Crystal  Case  Functional  Remark  Result
interstitial H in the Al2O3/Ge(001) interface region  6.8 Å into the Ge from interface 2, lower (001) face of Ge against Al2O3, bonded to 2 Ge at charge +1 and to 1 Ge at charge -1  HISS  one site in one model; the same calculation in HSE06 missed its lab check  trap energy ET − EV for the +1/-1 transition, referenced to the Ge valence band 0.58 eV
oxygen vacancy near the GeO2/Ge(001) interface  distance to interface 2 = 0.9 Å, in a-GeO2, Ge coordination number 2  HSE06  one site in one model; a metastable level; this method missed its lab check  trap energy ET − EV for the -1/-2 transition, referenced to the Ge valence band 0.67 eV; E_CBM(Ge) − ε(-1/-2) -0.01 eV; ε(-1/-2) − E_VBM, a-GeO2 3.87 eV; CTL (-1/-2) depth below the a-GeO2 CBM 1.32 eV
interstitial H near the interface of pseudomorphic Ge on Si(001)  Δz = 7.3 Å into Ge from interface 1, 2 Ge bonded in the +1 state, 1 Ge in the -1 state  r2SCAN  one site in one model; one charge is only metastable; the same calculation in HSE06 missed its lab check  trap energy ET − EV for the +1/-1 transition, referenced to the Ge valence band -0.17 eV